Formula & Space group & Theory & Cell volume per atom [A^3/atom] \\
\hline
BaCr2O5 & Pmmn, No. 59 & r²SCAN & 14.1 \\